Formula; Symmetry; Case; Theory; Remark; Result
gas-phase dissociation Hf(OMe)4(AsH3) → Hf(OMe)4 + AsH3; -; -; PBE0-D3(BJ)//ωB97X-D3(BJ); not checked against measurements; bond dissociation energy at 0 K 0.08 eV
a Si dangling bond (backed by three Si) near the interface of HfO2/SiO2 on Si(001); -; 0.6 Å into the Si from interface 4, the lower (001) face of Si against SiO2, total charge 0, reaction: Si• + H2 → Si-H + H; HISS; "one path at one site in one model; the released atom ends up bonded, not free; an end point may not be fully relaxed; more than one step, with one saddle converged; the same calculation in HSE06 missed its lab check"; forward barrier 1.08 eV
the reaction CCCCHO* → CCCCO* + H* on Ru(10-11); -; -; r²SCAN+rVV10//rev-vdW-DF2; the same calculation in rev-vdW-DF2 missed its lab check; activation barrier from the adsorbed reactant 0.83 eV
fluorinated β-Ga2O3(010), with 11.6 F per nm²; -; "ligand transfer F* + SiCl4 → Cl* + SiFCl3, which hands Cl to a top Ga atom (originally bonded to 3 F and 2 O; already with 1 Cl in place of as many F), 1.37 nm² cell"; transition-state theory on ωB97M-V//r²SCAN+rVV10; "r2SCAN+rVV10 missed its lab check on barriers; a lower path may exist; the surface is metastable, as it has a lower form"; "log10 of the rate of crossing the barrier in s⁻¹ (from the gas at 1 Torr, per free site, 150 °C) -8.4; log10 of the rate of crossing the barrier in s⁻¹ (from the gas at 1 Torr, per free site, 250 °C) -6.5; log10 of the rate of crossing the barrier in s⁻¹ (from the gas at 1 Torr, per free site, 350 °C) -5.2; log10 of the rate constant of crossing the barrier in s⁻¹ (from the adsorbed state, 150 °C) -4.4; log10 of the rate constant of crossing the barrier in s⁻¹ (from the adsorbed state, 250 °C) -1.2; log10 of the rate constant of crossing the barrier in s⁻¹ (from the adsorbed state, 350 °C) 1.0"
CoSi2; Fm-3m; free-standing 1.84 nm thick (111) film, 18 atomic layers, both faces Si-terminated and cut 0.77 Å above the next Co layer, with 8.2 F atoms/nm² adsorbed in an ordered layer on the top face, 300 K, current along [10-1]; PBEsol on rescaled r²SCAN geometries; "not checked against measurements; partly reconstructed from the ideal cut"; "ballistic conductance per width 17.1 G₀/nm; ballistic conductance per cross-sectional area 0.720 ×10¹⁵ S/m²; ratio to the bulk's ballistic conductance per area 0.896; ratio to the bulk's conductivity (at the same constant relaxation time) 0.759; ratio to the clean film's ballistic conductance (along the same crystal direction) 0.887"
the reaction Ta((CH3)3CN)(CH3NCH2)(N(CH3)2)2* → Ta((CH3)3CN)(N(CH3)2)2* + CH3NCH2* on Si-terminated TaSi2(10-12); -; -; harmonic transition-state theory on rev-vdW-DF2; this method missed its lab check on barriers; "log10 of the forward rate constant in s⁻¹ (200 °C) 4.3; log10 of the forward rate constant in s⁻¹ (300 °C) 5.7; log10 of the forward rate constant in s⁻¹ (400 °C) 6.8; log10 of the backward rate constant in s⁻¹ (300 °C, per site at unit coverages) -4.3"
wurtzite InN; P63mc; Mg on In's site, charge -1, no free-carrier scattering, 1e20 defects/cm³; HSE06 (partly with r²SCAN force constants) + T-matrix and Boltzmann transport; "the same calculation in r2SCAN missed its lab check on dopants that give free carriers; the defect's scattering is probably a little low"; "mean phonon-defect scattering rate from the force-constant change alone (0.5 THz) 0.0018 ns⁻¹; mean phonon-defect scattering rate from the force-constant change alone (1 THz) 0.035 ns⁻¹; mean phonon-defect scattering rate from the force-constant change alone (1.5 THz) 0.20 ns⁻¹; mean phonon-defect scattering rate from the force-constant change alone (2 THz) 0.70 ns⁻¹; mean phonon-defect scattering rate from the force-constant change alone (3 THz) 10 ns⁻¹; mean phonon-defect scattering rate from the force-constant change alone (4 THz) 7.4 ns⁻¹"
HfRhSi; Pnma; r2SCAN structure, axes b < a < c; r²SCAN + Boltzmann transport with a constant mean free path; not checked against measurements; "transverse orbital magnetoresistance Δρ/ρ (averaged over three axes, with field times mean free path at 100 T nm) 1.1 %; transverse orbital magnetoresistance Δρ/ρ (averaged over three axes, with field times mean free path at 1000 T nm) 32 %; longitudinal orbital magnetoresistance Δρ/ρ (averaged over three axes, with field times mean free path at 100 T nm) 0.57 %; longitudinal orbital magnetoresistance Δρ/ρ (averaged over three axes, with field times mean free path at 1000 T nm) 15 %"
amorphous In-Ga-Zn oxide (In:Ga:Zn = 1:1:2); -; "Ga atom (bonded to 4 O; 3.55 Å from the defect) at an O vacancy holding one H (charge +1; as H on metal; the missing O was bonded to 1 In, 1 Ga and 2 Zn; nearest metals In at 2.0 Å, Zn at 2.3 Å, Zn at 2.4 Å, Ga at 2.7 Å and Zn at 3.5 Å)"; HSE06 on r²SCAN geometries; "such values missed their lab check; a learned potential made the glass; includes a lasting rearrangement of the glass"; quadrupole coupling C_Q of ⁷¹Ga 12.5 MHz
a-GaZnO (Ga:Zn = 1:1); -; Ga atom (bonded to 5 O at 1.88 to 2.09 Å), pristine structure from quench run 1; DFT-r2SCAN; "such values missed their lab check; a learned potential made the glass"; "quadrupole coupling C_Q of ⁷¹Ga -22.3 MHz; field-gradient asymmetry η 0.28"
w-AlN with 16.7% La on the cation sublattice, ordered as complete columns parallel to c; -; unstrained Al40La8N48 supercell; DFT-r2SCAN; not checked against measurements; "lattice constant a 3.249 Å; lattice constant c 5.194 Å"
gaseous Pt(CO)3(NH3); -; name: amminetricarbonylplatinum; r²SCAN-D4//ωB97X-D3(BJ); not checked against measurements; "vertical ionization energy 8.42 eV; adiabatic ionization energy 7.61 eV; vertical electron affinity 0.52 eV; adiabatic electron affinity (the anion is in loosely held pieces) 1.55 eV; anion vertical detachment energy (the anion is in loosely held pieces) 1.77 eV"
clean Mo(110); -; "reaction MoO2Cl2 → MoO2Cl* + Cl* at a full inhibitor layer of pyrrole (bound by pyrrole → C4H4N* + ½ H2; 4.6 per nm²), less one molecule per cell,, 1.54 nm² supercell"; rev-vdW-DF2//r²SCAN+rVV10; "not checked against measurements; the inhibitors move aside, over an unknown barrier"; reaction energy (from the separated reactants to the adsorbed products) -2.00 eV
decomposition CH2C* → CHC* + H* over MnP-structured RhSi (011), Si termination, axes b < a < c; -; -; optB88-vdW//rev-vdW-DF2; the same calculation in rev-vdW-DF2 missed its lab check; activation barrier from the adsorbed reactant 1.20 eV
tetragonal CuAl2(110); I4/mcm; outer planes as cut: Cu2/Al/Al2/Al at depths of 0.0/0.8/2.1/3.5 Å, axes: 6.0 × 6.0 × 4.9 Å; optB88-vdW//rev-vdW-DF2; not checked against measurements; surface energy (at mid-range chemical potentials) 1.9 J/m²
low-cristobalite SiO2(101) with 4.9 single silanol groups per square nanometre; -; "reaction O-HfCl3* + MeOH → O-HfCl2(OMe)* + HCl (co-reactant's ligand exchange; following O-H* + HfCl4 → O-HfCl3* + HCl; the grafted Hf is bonded to one O and one OH of the surface), 1.63 nm² surface cell"; HSE06-D3(BJ)//r²SCAN+rVV10; r2SCAN+rVV10 missed its lab check on barriers; "activation barrier (from the adsorbed state) 1.06 eV; transition-state energy (relative to the separated reactants) -0.04 eV; reverse barrier (from the adsorbed products) 0.11 eV; overall barrier (largest rise from any state to a later one, desorption included) 1.31 eV"
cerium-alloyed rutile TiO2 containing 1 Ce in place of Ti per 8 formula units; -; stress-free, space group Cm; DD-PBE0 on r²SCAN+rVV10 geometries; "not checked against measurements; its symmetry isn't settled"; calculated band gap 3.2 eV
Pd–Ir pair (neutral atoms, isolated); -; head-on impact, CM-frame energies, lowest electronic state obtained; scalar-relativistic r²SCAN; not checked against measurements; "distance of closest approach (at 300 eV) 0.966 Å; distance of closest approach (at 1000 eV) 0.736 Å; distance of closest approach (at 3000 eV) 0.542 Å"
one Ni atom on free-standing monolayer 1H-WSe2 with two neighbouring Se vacancies in the upper face; -; -; r²SCAN+rVV10; this method missed its lab check; "binding energy (at its deepest site, against the free atom, positive if bound) 4.41 eV; energy relative to the free atom (at the transition state for passing through) -1.41 eV; energy relative to bulk Ni (at its deepest site) 0.43 eV; energy relative to bulk Ni (at the transition state for passing through) 3.44 eV; energy relative to an adatom on the pristine sheet (at its deepest site) -1.82 eV; energy relative to an adatom on the pristine sheet (at the transition state for passing through) 1.19 eV"
O-deficient, Lu-doped monoclinic HfO2 (P21/c), 12.5% of cation sites holding Lu and 3.12% of O sites empty for charge neutrality; -; cell and ions relaxed to zero stress, single Hf28Lu4O62 SQS cell; DFT-r2SCAN; -; "mean static permittivity (at fixed strain) 16.8; lowest principal static permittivity (at fixed strain) 14.4; middle principal static permittivity (at fixed strain) 17.3; highest principal static permittivity (at fixed strain) 18.8"
hexagonal SiC; P63mc; C-site N impurity at the basal 30° Shockley partial dislocation with Si core, 4H polytype, Burgers vector 1/3⟨1-100⟩, line along ⟨11-20⟩, glide plane (0001), core structure: glide set, with its core atoms paired along the line, one defect per 12.3 Å of line; DFT-r2SCAN; this method missed its lab check in Si; "binding energy to the dislocation (positive if they attract, Fermi level 0.44 eV above the valence band) 0.25 eV; binding energy to the dislocation (positive if they attract, Fermi level 2.44 eV above the valence band) 0.25 eV"
hydroxylated monoclinic HfO2(-111) slab carrying 2.3 bridging and 2.3 terminal OH groups per square nanometer; -; "band of the O-C stretch of CH3 bonded to O (the lower in wavenumber of 2 such; 2 modes per cell) at the reacting site after the step O-H* + Hf(OMe)4 → O-Hf(OMe)3* + MeOH, cell area 1.3 nm²"; rev-vdW-DF2; the product may have lower forms; mean length of the stretching bonds 1.438 Å
wurtzite Al0.75Sc0.25N with Hf on 8.33% of the cation sites and C on 8.33% of the anion sites; -; stress-free, one quasi-random Al32Sc12Hf4C4N44 cell, single domain; r²SCAN+rVV10; this method missed its lab check; "piezoelectric constant d33 19.3 pm/V; piezoelectric constant d31 -7.0 pm/V; piezoelectric constant d15 -2.1 pm/V; piezoelectric constant d33,f of a clamped film (along c) 11.28 pm/V"
tin-doped β-Ga2O3 (C2/m) at a doping level of 6.3×10²⁰ cm⁻³ (1.67% of the gallium sites); -; periodic array of neutral dopants, site beside 6 O, at the undoped r2SCAN lattice, a competing form, moved to the site beside 4 O, site symmetry m; DFT-r2SCAN; not checked against measurements; "energy relative to the preferred form with site symmetry m 0.86 eV; mean nearest-neighbor distance of Sn 1.963 Å; shortest nearest-neighbor distance of Sn 1.948 Å; longest nearest-neighbor distance of Sn 1.974 Å; displacement of Sn from the lattice site 0.05 Å"